DFT results

Calculations on silver on the copper site (AgCu) in TaIrCu<sub>4</sub> [F-43m] (on 1 of 16 sublattice sites) with mBEEF (remark: doubtful: it includes the strain energy of another functional's geometry) yield a ΔE<sub>sub</sub> of 1.5 eV.
With r2SCAN meta-GGA, we obtain for Ga substituting for Au in Au3Cu2Zn3 [P-62m] (1 in 9) (remark: doubtful: the k-mesh, or the interpolation on it, may be too coarse) a ΔE<sub>sub</sub> of 0.3 eV.
With r2SCAN meta-GGA, we obtain for selenium on the sulfur site (SeS) (next to 3 Al and 1 Zn) in ZnAl<sub>5</sub>S<sub>8</sub> [F-43m] (on 1 of 32 sublattice sites) a ΔE<sub>sub</sub> of 0.6 eV.
With DFT (PBEsol), we obtain for rhenium on the magnesium site (ReMg) in magnesium aluminium oxide [Cmcm] (on 1 of 6 sublattice sites) a ΔE<sub>sub</sub> of 9.1 eV.